Calculated properties

## L12 PtNi3 [Pm-3m]
GGA-PBE results
magnetic moment per atom: 0.60 μB per atom
lab value: saturation moment per atom = 0.38 μB (Cu3Au type (L1_2), ordered, annealed, ordered; extrapolated to 0 K)

## CrF₂(001) surface [No. 14], 11.8 Å film
r²SCAN results
magnetic moment per atom: 1.33 μB per atom

## Mn₂Al₅(100) surface [No. 127], 8.8 Å film
GGA-PBEsol results
magnetic moment per atom: 0.67 μB per atom

## FePtNi [No. 156]
GGA-PBEsol results
magnetic moment per atom: 1.24 μB per atom

## NiO₈Cl₂ [No. 148], isolated sheet, 2 layers
LDA+U results
magnetic moment per atom: 0.18 μB per atom

## tetragonal Fe₂B
GGA-PBEsol results
magnetic moment per atom: 1.12 μB per atom
lab value: saturation moment per atom = 1.27 μB (extrapolated to 0 K)

## B2 CoSi(110) surface, 5.9 Å film
GGA-PBE results
remark: doubtful
magnetic moment per atom: 0.08 μB per atom

## CoFe, (010)-oriented film, about 8 Å thick ({110} on the underlying cubic axes), with Al for the outermost Fe
optB86b-vdW results
magnetic moment per atom: 1.18 μB per atom

## L12 FePd₃(111) surface [No. 221], 6.7 Å film
GGA-PBE results
magnetic moment per atom: 1.04 μB per atom

## L10 NiFe(101) surface, 8.1 Å film
GGA-PBE results
magnetic moment per atom: 1.69 μB per atom

## AsVO4 [Cmcm]
HSEsol results
magnetic moment per atom: 0.33 μB per atom

## CrBr3 [R-3], sheet, 1 layer
rev-vdW-DF2 results
magnetic moment per atom: 0.75 μB per atom

## CoCuSn₂(112̄0) surface [No. 164], 4.0 Å film
GGA-PBEsol results
magnetic moment per atom: 0.15 μB per atom

## H₂CrO₂ [No. 36], isolated sheet, 1 layer
r2SCAN+rVV10 results
remark: not the ground state
magnetic moment per atom: 0.80 μB per atom

## α-Co(0001) surface, 10.1 Å film
GGA-PBEsol results
magnetic moment per atom: 1.68 μB per atom

## CrPS₄ [No. 12], isolated sheet, 2 layers
rev-vdW-DF2 results
magnetic moment per atom: 0.50 μB per atom